We ran PBEsol on the (100) surface plane of LaTiAlGe2 (I-4m2) (10.2 Å film) and found that its density of states within about 0.2 eV of the Fermi level is 0.831 states/eV per atom.

When the (010) surface plane of SrLaGa2 (P21/m) (10.8 Å film) is calculated with r2SCAN+SOC, the density of states within about 0.2 eV of the Fermi level is 0.846 states/eV per atom.

When the (110) surface plane of TaNbNi (Fmmm) (4.2 Å film) is calculated with r2SCAN, the density of states within about 0.2 eV of the Fermi level is 1.230 states/eV per atom.

When the (11-20) surface plane of HfZrCSb (P-3m1) (8.5 Å film) is calculated with r2SCAN+SOC, the density of states within about 0.2 eV of the Fermi level is 0.381 states/eV per atom.

When the (101) surface plane of VPt3Zn2 (P4/mmm) (10.7 Å film) is calculated with r2SCAN+SOC, the density of states within about 0.2 eV of the Fermi level is 0.529 states/eV per atom.

We ran LDA on Mg5Zn4 (I4/mmm) and found that its density of states within about 0.2 eV of the Fermi level is 0.360 states/eV per atom.

We ran WC on the (100) surface plane of RuRh3 (I4/mmm) (5.7 Å film) and found that its density of states within about 0.2 eV of the Fermi level is 1.473 states/eV per atom.

When the (001) surface of Au3Ag2In2 (P-1) (6.6 Å film) is calculated with WC (remark: doubtful), the density of states within about 0.2 eV of the Fermi level is 0.359 states/eV per atom.

We ran PBEsol on the (110) surface plane of MoIr3Al2 (P4/mmm) (10.2 Å film) and found that its density of states within about 0.2 eV of the Fermi level is 0.638 states/eV per atom.

When the (001) surface of Fe2Pd7 (Fmmm) (11.6 Å film) is calculated with r2SCAN, the density of states within about 0.2 eV of the Fermi level is 0.540 states/eV per atom, the spin polarisation near the Fermi level is -41.86 % and the largest spin moment on one atom is 3.651 μB.

We ran HSE06 on WPt2Ni2 (C2/m) and found that its density of states within about 0.2 eV of the Fermi level is 0.482 states/eV per atom.

When the (100) surface plane of Sc2NiIn2Sn4 (Cmmm) (4.2 Å film) is calculated with r2SCAN, the density of states within about 0.2 eV of the Fermi level is 0.576 states/eV per atom.

We ran rVV10 on a sheet of Hf2TaS4Se2 (C2/m) (2 layers) and found that its density of states within about 0.2 eV of the Fermi level is 0.361 states/eV per atom.

When ordered Pt3Ge1.5Si0.5 (Amm2) is calculated with HSE06, the density of states within about 0.2 eV of the Fermi level is 0.323 states/eV per atom.

When the (11-20) surface plane of ZnSnSbBi (R3m) (6.8 Å film) is calculated with r2SCAN, the density of states within about 0.2 eV of the Fermi level is 0.559 states/eV per atom.

We ran HSE06 on Ca3Mg2Ag (P4/mmm) and found that its density of states within about 0.2 eV of the Fermi level is 0.652 states/eV per atom.

When the (010) surface of MnSnSb2O8 (Cmmm) (3.4 Å film) is calculated with PBEsol (remark: not the ground state), the density of states within about 0.2 eV of the Fermi level is 0.111 states/eV per atom, the spin polarisation near the Fermi level is -8.67 % and the largest spin moment on one atom is 3.026 μB.

We ran HSE06 on the (100) surface plane of SrLa5Au6 (Cmmm) (7.9 Å film) and found that its density of states within about 0.2 eV of the Fermi level is 0.639 states/eV per atom.

We ran r2SCAN on SrMg2Y (P4/mmm) and found that its density of states within about 0.2 eV of the Fermi level is 0.952 states/eV per atom and its mean Fermi velocity is 3.145 10⁵ m/s.

When the (100) surface of ScPd7As2 (I4/mmm) (6.0 Å film) is calculated with PBEsol, the density of states within about 0.2 eV of the Fermi level is 0.494 states/eV per atom.

We ran HSE06+D3(BJ) on HfNb2Te6 (C2/m) and found that its density of states within about 0.2 eV of the Fermi level is 0.395 states/eV per atom.

When a (100)-oriented film of V2WSi2 (about 10 Å thick (on the ordered crystal's own axes), with Ta for the outermost V) is calculated with rev-vdW-DF2, the density of states within about 0.2 eV of the Fermi level is 0.655 states/eV per atom.

We ran mBEEF on FeHgO (C2/m) and found that its density of states within about 0.2 eV of the Fermi level is 0.484 states/eV per atom, its spin polarisation near the Fermi level is -33.02 % and its largest spin moment on one atom is 3.093 μB.

When the (001) surface plane of LaPd4Sn2 (P42/mnm) (4.2 Å film) is calculated with HSE06, the density of states within about 0.2 eV of the Fermi level is 0.884 states/eV per atom.